crystal  system  functional  remark  result
TiN (100), bare  reaction [C2H5S2]* + MoCl5 → Cl* + [C2H5S2]MoCl4* at a full inhibitor layer of 1,2-ethanedithiol (bound by ethanedithiol → C2H5S2* + ½ H2; 3.4 per nm²), less one molecule per cell,, supercell area of 1.78 nm²  r2SCAN+rVV10  not checked against measurements; in the adsorbed product the ligand only bridges to the surface; other bonds change too; the reference layer relaxed to a lower form  reaction energy from the separated reactants to the adsorbed products -4.21 eV
amorphous WO3 with 4.1 OH per nm² (a model of tungsten's native oxide)  reaction C6H11* + H2O → C6H12O + H* at a full inhibitor layer of 3-hexyne (bound by hexyne + H* → C6H11*; 2.7 per nm²), 1.46 nm² cell  r2SCAN+rVV10  this method missed its lab check on layers' densities and losses; one patch of a glass that a learned potential made  reaction energy from the separated reactants to the adsorbed products -0.04 eV; reaction energy between isolated reactants and isolated products 0.35 eV; desorption energy of the gaseous by-product 0.39 eV
Ru(0001) surface covered by disordered RuO2 with 3.8 OH/nm² (Ru native-oxide model)  reaction O-H* + MoO2Br2 → O-MoO2Br* + HBr, supercell area of 1.57 nm²  optB88-vdW//r2SCAN+rVV10  not checked against measurements; its electronic state is in doubt; one patch of a glass that a learned potential made; the product isn't quite the equation's  reaction energy from the separated reactants to the adsorbed products -1.06 eV; reaction energy between isolated reactants and isolated products -0.42 eV
clean Cu(110)  reaction [C6H5N]H* + Hf(NMe2)4 → [C6H5N]Hf(NMe2)3* + HNMe2 (Hf(NMe2)4 = tetrakis(dimethylamido)hafnium) at a full inhibitor layer of aniline (bound by aniline → C6H6N* + ½ H2; 3.7 per nm²), supercell area of 1.08 nm²  rev-vdW-DF2//r2SCAN+rVV10  not checked against measurements  reaction energy from the separated reactants to the adsorbed products 0.69 eV
amorphous HfO2 surface bearing 6.7 OH groups per nm²  reaction [C8H17O3P]* + HfCl4 → Cl* + [C8H17O3P]HfCl3* at a full inhibitor layer of octylphosphonic acid (bound by OctPO3H2 + OH* → PC8H17O3* + H* + H2O; 5.0 per nm²), supercell area of 1.19 nm²  r2SCAN+rVV10  not checked against measurements; one patch of a glass that a learned potential made; the reference layer relaxed to a lower form  reaction energy from the separated reactants to the adsorbed products 0.51 eV
H-terminated Si(110) (one H per top-layer Si atom)  reaction Ru(dmbd)(CO)3 → Ru(dmbd)(CO)2* + CO (Ru(dmbd)(CO)3 = tricarbonyl(2,3-dimethylbutadiene)ruthenium), supercell area of 1.25 nm²  r2SCAN+rVV10  not checked against measurements  reaction energy from the separated reactants to the adsorbed products 0.78 eV; reaction energy between isolated reactants and isolated products 0.92 eV; desorption energy of the gaseous by-product 0.14 eV
amorphous Si3N4 with 4.3 F and 4.3 NH per nm²  reaction Ru(dmbd)(CO)3 → Ru(dmbd)(CO)2* + CO (Ru(dmbd)(CO)3 = tricarbonyl(2,3-dimethylbutadiene)ruthenium), 1.16 nm² cell  HSE06-D3(BJ)//r2SCAN+rVV10  not checked against measurements; its edge-sharing tetrahedra may be unusually reactive; one patch of a glass that a learned potential made; the slab has a lower form  reaction energy between isolated reactants and isolated products 0.58 eV
pristine NiSi(010) in the Pnma setting, where b is the smallest lattice parameter  reaction MoO2Cl2 → MoOCl2* + O* at a full inhibitor layer of butanethiol (bound by BuSH → C4H9S* + H*; 4.4 per nm²), less one molecule per cell,, supercell area of 1.13 nm²  rev-vdW-DF2//r2SCAN+rVV10  not checked against measurements; the reference layer relaxed to a lower form; the slab has a lower form  reaction energy from the separated reactants to the adsorbed products -1.88 eV
amorphous SiO2 with 4.1 OH per nm²  reaction O-[C3H9Si]* + Ni(dmap)2 → O-Ni(dmap)* + [C3H9Si]dmap (Ni(dmap)2 = bis(1-dimethylamino-2-propoxo)nickel) at a full inhibitor layer of (dimethylamino)trimethylsilane (bound by SiMe3(NMe2) + H* → SiC3H9* + C2H7N; 2.8 per nm²), less one molecule per cell,, 1.45 nm² cell  r2SCAN+rVV10  not checked against measurements; its electronic state is in doubt; one patch of a glass that a learned potential made; the slab has a lower form  reaction energy from the separated reactants to the adsorbed products 1.29 eV
bare cubic TaN(100), distorted  reaction MoOCl4 → MoCl4* + O*, supercell area of 1.54 nm²  RPBE//r2SCAN+rVV10  not checked against measurements; a structure isn't fully relaxed; its electronic state is in doubt; the ideal slab's distortion is peculiar to this cell  reaction energy from the separated reactants to the adsorbed products, with the surface annealed -4.61 eV
wz-CoO(0001) with 5.7 bridging OH nm⁻², as a model of the native oxide on cobalt  reaction Ru(tmm)(CO)3 → C7H5O3Ru* + H* (by C-H scission, and then H2O leaves to the gas; Ru(tmm)(CO)3 = tricarbonyl(trimethylenemethane)ruthenium) at a full inhibitor layer of 3-hexyne (bound by hexyne + H* → C6H11*; 2.8 per nm²), supercell area of 1.40 nm²  rev-vdW-DF2//r2SCAN+rVV10  not checked against measurements; this method nearly closes the oxide's gap  reaction energy from the separated reactants to the adsorbed products 2.16 eV; reaction energy between isolated reactants and isolated products 3.14 eV
clean W(110)  reaction AlMe2(OiPr) → AlMe(OiPr)* + Me* (AlMe2(OiPr) = isopropoxodimethylaluminium) at a full inhibitor layer of aniline (bound by aniline → C6H6N* + ½ H2; 2.7 per nm²), supercell area of 1.48 nm²  rev-vdW-DF2//r2SCAN+rVV10  not checked against measurements; the inhibitors move aside, over an unknown barrier  reaction energy from the separated reactants to the adsorbed products -0.28 eV
hydroxylated monoclinic ZrO2(-111), with 4.5 bridging OH per nm², carrying the product of Ru(C6H6)(chd) → Ru(C6H6)* + chd  reaction Ru(C6H6)* + H2 → RuH(C6H6·H)*, supercell area of 1.33 nm²  optB88-vdW//r2SCAN+rVV10  not checked against measurements; the path runs on past a lower product  reaction energy from the separated reactants to the adsorbed products 0.13 eV
H-passivated 4H-SiC(0001) with one H atom per top-layer Si  reaction Si-H* + Hf(MeCp)2Me(OMe) → Si-OMe* + HfH(MeCp)2Me (Hf(MeCp)2Me(OMe) = methoxo(methyl)bis(methylcyclopentadienyl)hafnium), supercell area of 0.98 nm²  r2SCAN+rVV10  not checked against measurements; on the hexagonally stacked one of this polytype's two terraces  reaction energy from the separated reactants to the adsorbed products -0.15 eV; reaction energy between isolated reactants and isolated products 0.49 eV; desorption energy of the gaseous by-product 0.64 eV
Ru(0001) with O adatoms occupying 25% of the hcp hollow sites in a (2×2) array  reaction [C4H9S]* + HfCl4 → Cl* + [C4H9S]HfCl3* at a full inhibitor layer of butanethiol (bound by BuSH → C4H9S* + ½ H2; 5.7 per nm²), less one molecule per cell,, supercell area of 1.76 nm²  r2SCAN+rVV10  not checked against measurements; the reference layer relaxed to a lower form  reaction energy from the separated reactants to the adsorbed products -0.38 eV; reaction energy between isolated reactants and isolated products 1.85 eV
(0001) facet of hexagonal La2O3 bearing 10.0 hydroxyl (OH) groups per square nanometer  reaction MoCl5 → MoCl4* + Cl*, supercell area of 1.20 nm²  HSE06-D3(BJ)//r2SCAN+rVV10  not checked against measurements; other bonds change too; the slab has a lower form; the surface has many forms, and lower ones may exist  reaction energy from the separated reactants to the adsorbed products -4.92 eV